formula & system & functional & remark & result \\
\hline
amorphous SiO2 with 4.1 OH per nm² & reaction [C4H12NSi]* + Mo(C6H6)2 → [C4H12NSi]Mo(C6H6)* + C6H6 at a full inhibitor layer of bis(dimethylamino)dimethylsilane (bound by SiMe2(NMe2)2 + H* → SiC4H12N* + C2H7N; 2.1 per nm²), less one molecule per cell,, 1.45 nm² cell & r2SCAN+rVV10 & not checked against measurements; a structure isn't fully relaxed; one patch of a glass that a learned potential made; the reference layer relaxed to a lower form; the slab has a lower form & reaction energy from the separated reactants to the adsorbed products 1.44 eV; net reaction energy with reactants and products at infinite separation 1.92 eV \\
the reaction SiH4* → SiH3* + H* on Mo(110) precovered with 3.6 Br per nm² & 1.12 nm² cell & optB88-vdW//rev-vdW-DF2 & not checked against measurements; an adsorbed state may be short-lived; it may split as it lands & ΔE of reaction with adsorbates at infinite separation -0.48 eV \\
the reaction CHNH* → CH* + NH* on Rh(111) & - & r2SCAN+rVV10//rev-vdW-DF2 & not checked against measurements; the slab's lower magnetic state isn't used & ΔE of reaction with adsorbates at infinite separation -0.70 eV \\
Al(N(CH$_{3}$)$_{2}$)2* + RhF$_{6}$* → Al(N(CH$_{3}$)$_{2}$)2F* + RhF$_{5}$* on the Al/Rh-terminated RhAl(110) surface & - & RPBE//rev-vdW-DF2 & this method puts whole depositions too far uphill & ΔE of reaction with adsorbates at infinite separation -4.00 eV \\
hydroxylated monoclinic ZrO2(-111), with 4.5 bridging OH per nm² & reaction Ru(chd)(CO)3 → RuC9H8O3* (in which its C bonds to the surface's O; Ru(chd)(CO)3 = tricarbonyl(1,3-cyclohexadiene)ruthenium), 1.33 nm² cell & rev-vdW-DF2//r2SCAN+rVV10 & not checked against measurements & reaction energy from the separated reactants to the adsorbed products -0.19 eV \\
bare W(110) & reaction PhSH → SPh* + H* (by S-H scission; PhSH = benzenethiol), 1.13 nm² cell & r2SCAN+rVV10 & not checked against measurements & reaction energy from the separated reactants to the adsorbed products -5.93 eV \\
Ge(110) surface with each topmost Ge atom bonded to one H atom & etch step (*Ge)(*GeH)GeF2 + F2(g) → (*Ge)GeF3 + *GeHF (F2 breaking the Ge-Ge chain bond; once the site has reacted with 1 HF), 1.36 nm² cell & HSE06-D3(BJ)//r2SCAN+rVV10 with a ωB97M-V cluster correction & not checked against measurements & reaction energy from separated reactants to product -5.99 eV \\
the reaction AlH3I* + TaI4* → TaHI4* + AlH2I* on Al-terminated Al3Ta(110) & - & r2SCAN+rVV10//rev-vdW-DF2 & this method puts whole depositions too far uphill & ΔE of reaction with adsorbates at infinite separation -0.06 eV \\